Within r2SCAN on HSE06 geometries, the Si_Zr–Nb_Zr pair in m-zirconia (charge 0, spin 1/2, about C1 symmetry, nucleus: O with 3 Zr at 2.13 to 2.21 Å and 1 Nb at 2.24 Å, 2.24 Å from the atom with the most spin) is found to have a quadrupole coupling eQVzz/h of ¹⁷O of -1.36 MHz and a net spin on the atom (in its Voronoi cell) of 0.028 electrons.
Within r2SCAN on HSE06 geometries, a Re_Hf center in monoclinic hafnium oxide (No. 14) (charge +2, spin 1/2, about C1 symmetry, nucleus: O with 1 Re at 2.00 Å and 3 Hf at 2.20 to 2.33 Å, 2.0 Å from the atom with the most spin) is found to have a quadrupole coupling eQVzz/h of ¹⁷O of -4.29 MHz and a net spin on the atom (in its Voronoi cell) of 0.028 electrons.